Compound; Symmetry; System; Theory; Remark; Result
AuCu3-type PuAl3; -; neutral Pu vacancy (VPu), 32 atoms per supercell; HSE06; not the ground state; "DOS within ~0.4 eV of EF 0.397 states/eV per atom; spin polarisation near the Fermi level 14.94 %; net spin magnetisation per cell 35.99 Bohr magnetons; largest local spin magnetic moment μ_spin 4.810 Bohr magnetons"
NaCdVO4; #63; Cl substituting for O (Cl_O) (2-fold site), substituted fraction x = 1/16; HSE06; -; "cell length a 6.051 Å; lattice constant b 9.244 Å; unit cell dimension c 7.044 Å; mean nearest-neighbor distance dNN of the dopant site 2.292 Å; volumetric strain based on volume per atom 4.515 %"
Mg3Hf2TiN6; #12; (100) slab, slab thickness = 13.2 Å; r2SCAN+D3(BJ)+SOC; -; IP 4.07 eV
ordered K0.5Rb2.5AuBr2; #12; -; PBEsol; -; compression modulus 13 GPa
ordered Zr0.25Ti0.75CoGe; #8; -; r2SCAN; -; "average nearest-neighbor distance around Ti (CN = 14) 2.829 Å; average nearest-neighbor distance around Zr (CN = 14) 2.881 Å"
Sn2Si3Ge; #4; -; r2SCAN; doubtful: it includes the strain energy of another functional's geometry; formation energy per atom 0.26 eV/atom
CaMn2Bi2; #11; (010) slab, slab thickness = 8.1 Å; PBEsol; not the ground state; work function Φ 3.72 eV
YZrZn2; #225; -; PET-MAD-S 1.6 (machine-learned potential); -; "polycrystalline longitudinal elastic wave velocity vl 4.042 km s⁻¹; S-wave velocity of the polycrystalline material 1.821 km s⁻¹; elastic Debye temperature θD 223.4 K"